the gas-phase ion-pair formation e⁻ + Ta(OH)4 → Ta(OH)3⁺ + OH⁻ + e⁻; r2SCAN-D4//ωB97X-D3(BJ) (remark: not checked against measurements); 0 K thermochemical limit for the reaction: 9.10 eV
gas-phase dissociative ionization e⁻ + AlMe(NEtMe) → AlMe⁺ + NEtMe + 2 e⁻; CCSD(T)//ωB97X-D3(BJ) (remark: not checked against measurements); 0 K thermochemical limit for the reaction: 10.22 eV
electron-induced cleavage of a free InCl(PH3) molecule into neutral InCl, the PH3⁺ fragment ion and 2 outgoing electrons; PBE0-D3(BJ)//ωB97X-D3(BJ) (remark: not checked against measurements); 0 K thermochemical limit for the reaction: 9.94 eV
dissociative electron attachment to gas-phase YCl2Br yielding YCl2⁻ + Br; CCSD(T)//ωB97X-D3(BJ) (remark: not checked against measurements); 0 K thermochemical limit for the reaction: 3.00 eV